Simulation summary

Ti4FeZn (space group P4/mmm), neutral Ti vacancy (13-fold site), 24-atom cell, from the pure elements by r²SCAN => E<sub>form</sub> 3.75 eV
Sr2PbSnO6 (space group P21/c), (010) surface, 5.9 Å film by HSE06 => mean nearest-neighbour distance 2.095 angstrom, geometric slab thickness excluding atomic radii 5.032 angstrom, minimum nearest-neighbour distance 1.939 angstrom
SnTi2Se6 (space group P-31m) by rev-vdW-DF2 => B<sub>0</sub> 36 GPa
HgAgRbSe<sub>2</sub> (space group C2/m), point defect Cd<sub>Ag</sub>, site fraction 1/6 by r²SCAN => cell length a 13.90 angstrom, lattice parameter b 4.507 angstrom, length of lattice vector c 10.07 angstrom, avg. dopant–NN distance (6 neighbors) 2.956 angstrom, atomic volume change ΔΩ/Ω<sub>0</sub> 1.314 %
Ta2RuAl3 (space group P63/mmc) by LDA => density of electronic states g(E) within roughly 0.4 eV on either side of the Fermi level 0.650 states/eV per atom
WZn<sub>2</sub>MgO<sub>6</sub> (space group R3), point defect Cu<sub>Zn</sub> (3-fold site), site fraction 1/8 by HSE06 => computed energy of the lowest unoccupied state relative to the highest occupied state 2.932 eV, net spin magnetisation per cell 1 μB, highest spin magnetic moment among all atomic sites 0.784 μB
Rh<sub>4</sub>TiZr<sub>3</sub>(110) surface (space group P4/mmm), t<sub>film</sub> = 11.0 Å by PBEsol => surface energy σ 1.78 J/m2
Ga<sub>2</sub>Zr<sub>2</sub>Hf(101) surface (space group P4/mbm), t<sub>film</sub> = 11.5 Å by MS-PBEl => electron work function 3.57 eV